{"formula": "F⁻-assisted Ge–Si bond oxidation by H2O2 in water for the GeH(OH)2-SiH3 cluster model of SiGe", "case": "nonconcerted oxidation, 3 additional explicit H₂O, 1 M preformed etchant complex", "xc": "ωB97M-V/C-PCM//B3LYP-D4", "remark": "this method missed its lab check; the change with temperature is unreliable; ωB97M-V's barriers for Ge and SiGe are far above those from measured etch rates", "log10 of the reaction rate per bond in 1/s from the Eyring equation at 80 °C with the preassociated etchant complex at 1 M": 2.9}
{"formula": "B-O bond-breaking step in the acid hydrolysis of borosilicate glass by aqueous H3O⁺ (cluster model B(OH)2-OSi(OH)3)", "case": "extra explicit waters: 4, etchant: 1 M, mechanism: associative", "xc": "LC-ωPBE-D3(BJ)/SMD//B3LYP-D4", "remark": "this method missed its lab check; the change with temperature is unreliable; probably too high, as the hydronium must stay beside the bond", "decadic logarithm of the Eyring–Polanyi rate per bond in s⁻¹ at 80 °C with etchant at 1 mol dm⁻³": 1.4, "decadic logarithm of the Eyring–Polanyi rate per bond in s⁻¹ at 160 °C with etchant at 1 mol dm⁻³": 1.5}
{"formula": "aqueous-phase oxidation of SiH2(SiH3)-SiH3 (a model cluster for silicon) by HO2⁻ at the Si-Si bond", "case": "1 additional explicit water molecule(s), etchant 1 mol/L, stepwise oxidation", "xc": "PBE0-D3(BJ)/SMD//B3LYP-D4", "remark": "this method missed its lab check; the change with temperature is unreliable; with so few waters the barrier may be far off", "decadic logarithm of the Eyring–Polanyi rate per bond in s⁻¹ at 80 °C with etchant at 1 mol dm⁻³": 7.0}
{"formula": "aqueous Ge–O cleavage of Ge(OH)3-OH by the HF/H3O⁺ pair", "case": "extra explicit H2O: 3, etchant: 1 mol/L, preassociated, mechanism: associative", "xc": "ωB97M-V/SMD//B3LYP-D4", "remark": "this method missed its lab check", "log10 of the reaction rate per bond in 1/s from the Eyring equation at 25 °C with the preassociated etchant complex at 1 M": 6.9}
{"formula": "Si-Si scission by OH⁻(aq) (Si model cluster: Si(SiH3)2(OH)-SiH3)", "case": "extra explicit waters: 2, etchant: 1 M, mechanism: associative", "xc": "LC-ωPBE-D3(BJ)/SMD//B3LYP-D4", "remark": "this method missed its lab check; the change with temperature is unreliable", "decadic logarithm of the Eyring–Polanyi rate per bond in s⁻¹ at 80 °C with etchant at 1 mol dm⁻³": 3.8}
{"formula": "wet-etch step in which aqueous NH2O⁻ breaks the Si-Ge bond of the SiGe cluster model SiH2(OH)-GeH3", "case": "extra explicit waters: 3, etchant: 1 M, mechanism: associative", "xc": "LC-ωPBE-D3(BJ)/SMD//B3LYP-D4", "remark": "this method missed its lab check; the change with temperature is unreliable; ωB97M-V's barriers for Ge and SiGe are far above those from measured etch rates", "decadic logarithm of the Eyring–Polanyi rate per bond in s⁻¹ at 80 °C with etchant at 1 mol dm⁻³": 8.1}
{"formula": "the aqueous oxidation of the Si-C bond of Si(OH)F2-CH2SiH3 (a cluster model of SiC or SiCO) by H2SO5", "case": "3 further explicit waters, etchant at 1 mol/L, its parts already together, multistep oxidation", "xc": "ωB97M-V/C-PCM//B3LYP-D4", "remark": "this method missed its lab check; the change with temperature is unreliable; probably too high, as this functional overestimates saddles with a long O-O bond", "log10 of the reaction rate per bond in 1/s from the Eyring equation at 80 °C with the preassociated etchant complex at 1 M": -8.0, "log10 of the reaction rate per bond in 1/s from the Eyring equation at 130 °C with the preassociated etchant complex at 1 M": -6.5}
{"formula": "wet-etch step in which H3PO4 in water breaks the In-O bond of the In2O3 cluster model InF2(H2O)-OIn(OH)2(H2O)", "case": "3 additional explicit water molecules, 1 M etchant, pathway in which the metal first binds the incoming group", "xc": "LC-ωPBE-D3(BJ)/SMD//B3LYP-D4", "remark": "this method missed its lab check; the change with temperature is unreliable; the metal has fewer neighbors than in many solids, so may react far more easily than its film; the metal may hold too few waters; ωB97M-V's barriers on metals are below measured ones; forms with a further bridge, which can be much lower, were left out", "decadic logarithm of the Eyring–Polanyi rate per bond in s⁻¹ at 80 °C with etchant at 1 mol dm⁻³": 7.9, "decadic logarithm of the Eyring–Polanyi rate per bond in s⁻¹ at 160 °C with etchant at 1 mol dm⁻³": 8.7}
{"formula": "splitting of Ge(SiH3)2(OH)-SiH3 (model cluster for SiGe) at its Ge–Si bond by the OH⁻ anion together with the N(CH3)4⁺ cation in aqueous medium", "case": "extra explicit H2O: 3, etchant: 1 mol/L, preassociated, mechanism: associative", "xc": "PBE0-D3(BJ)/SMD//B3LYP-D4", "remark": "this method missed its lab check; the change with temperature is unreliable; ωB97M-V's barriers for Ge and SiGe are far above those from measured etch rates", "log10 of the reaction rate per bond in 1/s from the Eyring equation at 80 °C with the preassociated etchant complex at 1 M": -1.3}
{"formula": "aqueous Si–N cleavage in a silicon nitride cluster model (ring SiF2NH(SiH2NH)3, site SiF2-NH, etching species OH⁻)", "case": "extra explicit waters: 3, etchant: 1 M, mechanism: associative", "xc": "r²SCAN-D4/SMD//B3LYP-D4", "remark": "this method missed its lab check; the change with temperature is unreliable; ωB97M-V's Si-N barriers are far below those from measured etch rates", "decadic logarithm of the Eyring–Polanyi rate per bond in s⁻¹ at 80 °C with etchant at 1 mol dm⁻³": 5.2}
{"formula": "the aqueous cleavage of the Si-O bond of Si(CH3)3-OSiH3 (a cluster model of a low-k organosilicate) by H3PO4 with H3O⁺", "case": "3 further explicit waters, etchant at 1 mol/L, its parts already together, direct path with no adduct", "xc": "PBE0-D3(BJ)/SMD//B3LYP-D4", "remark": "this method missed its lab check", "log10 of the reaction rate per bond in 1/s from the Eyring equation at 25 °C with the preassociated etchant complex at 1 M": -4.3}
{"formula": "wet-etch step in which aqueous OH⁻ breaks the Zr-O bond of the ZrO2 cluster model Zr(OH)3-OZr(OH)3", "case": "3 additional explicit water molecules, 1 M etchant, hydrolysis", "xc": "r²SCAN-D4/SMD//B3LYP-D4", "remark": "this method missed its lab check; the change with temperature is unreliable; the metal has fewer neighbors than in many solids, so may react far more easily than its film; the metal may hold too few waters; ωB97M-V's barriers on metals are below measured ones; forms with a further bridge, which can be much lower, were left out", "decadic logarithm of the Eyring–Polanyi rate per bond in s⁻¹ at 80 °C with etchant at 1 mol dm⁻³": 6.4}
{"formula": "the aqueous oxidation of the Si-Si bond of SiH3-SiH3 (a cluster model of silicon) by H2O2 with HCl", "case": "3 further explicit waters, etchant at 1 mol/L, its parts already together, multistep oxidation", "xc": "DLPNO-CCSD(T)/CBS//B3LYP-D4 plus ωB97M-V/SMD solvation", "remark": "this method missed its lab check; the change with temperature is unreliable; the vibrations don't confirm a saddle", "log10 of the reaction rate per bond in 1/s from the Eyring equation at 80 °C with the preassociated etchant complex at 1 M": -9.6}
{"formula": "silicon–carbon bond scission by the NH2O⁻ ion in water for SiC or SiCO modeled as the cluster Si(OH)2F-CH2SiH3", "case": "extra explicit waters: 3, etchant: 1 M, mechanism: associative", "xc": "PBE0-D3(BJ)/SMD//B3LYP-D4", "remark": "this method missed its lab check; the change with temperature is unreliable; B3LYP-D4 and ωB97M-V disagree, so the saddle may be misplaced", "decadic logarithm of the Eyring–Polanyi rate per bond in s⁻¹ at 80 °C with etchant at 1 mol dm⁻³": -8.9}
{"formula": "hydrolytic cleavage of the indium–nitrogen bond of the InN model compound InF2(H2O)-NHIn(OH)2(H2O) by H3O⁺ in aqueous acid", "case": "3 additional explicit water molecules, 1 M etchant, hydrolysis", "xc": "ωB97M-V/C-PCM//B3LYP-D4", "remark": "this method missed its lab check; the change with temperature is unreliable; the metal has fewer neighbors than in many solids, so may react far more easily than its film; the metal may hold too few waters; ωB97M-V's barriers on metals are below measured ones; forms with a further bridge, which can be much lower, were left out", "decadic logarithm of the Eyring–Polanyi rate per bond in s⁻¹ at 80 °C with etchant at 1 mol dm⁻³": 2.5, "decadic logarithm of the Eyring–Polanyi rate per bond in s⁻¹ at 160 °C with etchant at 1 mol dm⁻³": 4.6}
{"formula": "the aqueous oxidation of the Si-C bond of Si(OH)F2-CH2SiH3 (a cluster model of SiC or SiCO) by H2O2", "case": "3 further explicit waters, etchant at 1 mol/L, multistep oxidation", "xc": "DLPNO-CCSD(T)/CBS//B3LYP-D4 plus ωB97M-V/SMD solvation", "remark": "this method missed its lab check; the change with temperature is unreliable", "decadic logarithm of the Eyring–Polanyi rate per bond in s⁻¹ at 80 °C with etchant at 1 mol dm⁻³": -8.3}
{"formula": "the aqueous cleavage of the Si-H bond of Si(OH)3-H by HF2⁻ with NH4⁺", "case": "3 further explicit waters, etchant at 1 mol/L, its parts already together, associative path", "xc": "DLPNO-CCSD(T)/CBS//B3LYP-D4 plus ωB97M-V/SMD solvation", "remark": "this method missed its lab check; the change with temperature is unreliable", "log10 of the reaction rate per bond in 1/s from the Eyring equation at 80 °C with the preassociated etchant complex at 1 M": 1.6}
{"formula": "acetolysis of the Si-N bond of the silicon nitride cluster model Si(NHSiH3)2(OH)-NHSiH3 by acetic acid in aqueous solution", "case": "extra explicit waters: 3, etchant: 1 M, mechanism: associative", "xc": "LC-ωPBE-D3(BJ)/SMD//B3LYP-D4", "remark": "this method missed its lab check; the change with temperature is unreliable; ωB97M-V's Si-N barriers are far below those from measured etch rates", "decadic logarithm of the Eyring–Polanyi rate per bond in s⁻¹ at 80 °C with etchant at 1 mol dm⁻³": 2.8}
{"formula": "wet-etch step in which HF in water breaks the Si-Ge bond of the SiGe cluster model Si(GeH3)(OH)2-GeH3", "case": "extra explicit waters: 2, etchant: 1 M, mechanism: associative", "xc": "r²SCAN-D4/SMD//B3LYP-D4", "remark": "this method missed its lab check; the change with temperature is unreliable; ωB97M-V's barriers for Ge and SiGe are far above those from measured etch rates", "decadic logarithm of the Eyring–Polanyi rate per bond in s⁻¹ at 80 °C with etchant at 1 mol dm⁻³": 2.9}
{"formula": "wet-etch step in which aqueous NH2O⁻ breaks the Ge-Si bond of the SiGe cluster model GeH(OH)2-SiH3", "case": "extra explicit waters: 3, etchant: 1 M, mechanism: associative", "xc": "LC-ωPBE-D3(BJ)/SMD//B3LYP-D4", "remark": "this method missed its lab check; the change with temperature is unreliable; ωB97M-V's barriers for Ge and SiGe are far above those from measured etch rates", "decadic logarithm of the Eyring–Polanyi rate per bond in s⁻¹ at 80 °C with etchant at 1 mol dm⁻³": -3.8}
{"formula": "aqueous oxidation of the Ge-Ge bond of Ge(OH)2-Ge on an edge of a ten-atom cage cut from germanium and capped with H, as on a (100) face (a cluster model of germanium) by H2O2", "case": "one-step oxidation, [etchant] = 1 M, 3 extra explicit H2O", "xc": "LC-ωPBE-D3(BJ)/SMD//B3LYP-D4", "remark": "this method missed its lab check; the change with temperature is unreliable; ωB97M-V's barriers for Ge and SiGe are far above those from measured etch rates", "decadic logarithm of the Eyring–Polanyi rate per bond in s⁻¹ at 80 °C with etchant at 1 mol dm⁻³": -11.1}
{"formula": "aqueous cleavage of the Ge-Si bond of GeH2-Si on an edge of a ten-atom cage cut from silicon and capped with H, as on a (100) face, with Si elsewhere (a cluster model of SiGe) by HF2⁻", "case": "adduct-free direct pathway, 1 M etchant, 3 added explicit waters", "xc": "PBE0-D3(BJ)/SMD//B3LYP-D4", "remark": "this method missed its lab check; the change with temperature is unreliable; ωB97M-V's barriers for Ge and SiGe are far above those from measured etch rates", "decadic logarithm of the Eyring–Polanyi rate per bond in s⁻¹ at 80 °C with etchant at 1 mol dm⁻³": -13.0}
{"formula": "H3PO4-promoted Si–N hydrolysis of the silicon nitride model cluster SiF3-NHSi(NH2)3 in water", "case": "extra explicit waters: 3, etchant: 1 M, mechanism: associative", "xc": "r²SCAN-D4/SMD//B3LYP-D4", "remark": "this method missed its lab check; the change with temperature is unreliable; ωB97M-V's Si-N barriers are far below those from measured etch rates", "decadic logarithm of the Eyring–Polanyi rate per bond in s⁻¹ at 80 °C with etchant at 1 mol dm⁻³": 10.4, "decadic logarithm of the Eyring–Polanyi rate per bond in s⁻¹ at 160 °C with etchant at 1 mol dm⁻³": 9.4}
{"formula": "aqueous cleavage of the Si-O bond of Si(CH3)2(OH)-OH (a cluster model of a low-k organosilicate) by OH⁻", "case": "extra explicit waters: 3, etchant: 1 M, mechanism: associative", "xc": "DLPNO-CCSD(T)/CBS//B3LYP-D4 plus ωB97M-V/SMD solvation", "remark": "this method missed its lab check; the change with temperature is unreliable", "decadic logarithm of the Eyring–Polanyi rate per bond in s⁻¹ at 80 °C with etchant at 1 mol dm⁻³": 1.6}
{"formula": "the aqueous cleavage of the Al-Sb bond of Al(OH)2(H2O)-SbH2 (a cluster model of AlSb) by H3PO4", "case": "3 further explicit waters, etchant at 1 mol/L, a path on which the metal first binds the new group", "xc": "LC-ωPBE-D3(BJ)/SMD//B3LYP-D4", "remark": "this method missed its lab check; the change with temperature is unreliable; the metal has fewer neighbors than in many solids, so may react far more easily than its film; the metal may hold too few waters; ωB97M-V's barriers on metals are below measured ones", "decadic logarithm of the Eyring–Polanyi rate per bond in s⁻¹ at 80 °C with etchant at 1 mol dm⁻³": 7.4}
{"formula": "wet-etch step in which aqueous OH⁻ breaks the W-O bond of the WO3 cluster model WO2(OH)-OWO2OH", "case": "2 additional explicit water molecules, 1 M etchant, hydrolysis", "xc": "LC-ωPBE-D3(BJ)/SMD//B3LYP-D4", "remark": "this method missed its lab check; the change with temperature is unreliable; rough, as its top isn't a saddle; the metal has fewer neighbors than in many solids, so may react far more easily than its film; the metal may hold too few waters; ωB97M-V's barriers on metals are below measured ones; forms with a further bridge, which can be much lower, were left out", "decadic logarithm of the Eyring–Polanyi rate per bond in s⁻¹ at 80 °C with etchant at 1 mol dm⁻³": 8.9}
{"formula": "aqueous cleavage of the Si-H bond of SiH3-H by F⁻ with NH4⁺", "case": "extra explicit H2O: 3, etchant: 1 mol/L, preassociated, mechanism: associative", "xc": "DLPNO-CCSD(T)/CBS//B3LYP-D4 plus ωB97M-V/SMD solvation", "remark": "this method missed its lab check; the change with temperature is unreliable", "log10 of the reaction rate per bond in 1/s from the Eyring equation at 80 °C with the preassociated etchant complex at 1 M": -1.9}
{"formula": "aqueous OH⁻ etching of the ring Si–Si bond SiH(OH)-SiH2 in SiH(OH)(SiH2)5, a cluster model of a-Si", "case": "extra explicit waters: 3, etchant: 1 M, mechanism: associative", "xc": "ωB97M-V/C-PCM//B3LYP-D4", "remark": "this method missed its lab check; the change with temperature is unreliable", "decadic logarithm of the Eyring–Polanyi rate per bond in s⁻¹ at 80 °C with etchant at 1 mol dm⁻³": 5.7}
{"formula": "the aqueous cleavage of the Mo-O bond of MoO2(OH)-OMoO2OH (a cluster model of MoO3) by water", "case": "1 further explicit water, in pure water, hydrolysis", "xc": "LC-ωPBE-D3(BJ)/SMD//B3LYP-D4", "remark": "this method missed its lab check; the change with temperature is unreliable; the metal has fewer neighbors than in many solids, so may react far more easily than its film; the metal may hold too few waters; ωB97M-V's barriers on metals are below measured ones; forms with a further bridge, which can be much lower, were left out", "log10(k_Eyring/s⁻¹) per bond at 80 °C in pure water": 6.0, "log10(k_Eyring/s⁻¹) per bond at 160 °C in pure water": 5.7}
{"formula": "aqueous oxidation of the Ge-Ge bond of Ge(OH)2-Ge on an edge of a ten-atom cage cut from germanium and capped with H, as on a (100) face (a cluster model of germanium) by peracetic acid", "case": "explicit solvation by 3 extra waters, 1 molar etchant, oxidation in more than one elementary step", "xc": "r²SCAN-D4/SMD//B3LYP-D4", "remark": "this method missed its lab check; the change with temperature is unreliable; B3LYP-D4 and ωB97M-V disagree, so the saddle may be misplaced; ωB97M-V's barriers for Ge and SiGe are far above those from measured etch rates", "decadic logarithm of the Eyring–Polanyi rate per bond in s⁻¹ at 80 °C with etchant at 1 mol dm⁻³": 2.2}
{"formula": "scission of the Si-N bond of SiF3-N(SiH3)2 (a Si3N4 model cluster) by HF2⁻ in aqueous solution", "case": "1 explicit waters beyond the reactants, c(etchant) = 1 mol/L, associative", "xc": "r²SCAN-D4/SMD//B3LYP-D4", "remark": "this method missed its lab check; the change with temperature is unreliable; with so few waters the barrier may be far off; ωB97M-V's Si-N barriers are far below those from measured etch rates", "decadic logarithm of the Eyring–Polanyi rate per bond in s⁻¹ at 80 °C with etchant at 1 mol dm⁻³": 6.2}
{"formula": "the aqueous cleavage of the Si-O bond of Si(OSiH3)(OH)2-OH (a cluster model of SiO2) by two HF", "case": "3 further explicit waters, etchant at 1 mol/L, its parts already together, associative path", "xc": "ωB97M-V/C-PCM//B3LYP-D4", "remark": "this method missed its lab check; the change with temperature is unreliable", "log10 of the reaction rate per bond in 1/s from the Eyring equation at 80 °C with the preassociated etchant complex at 1 M": 1.3}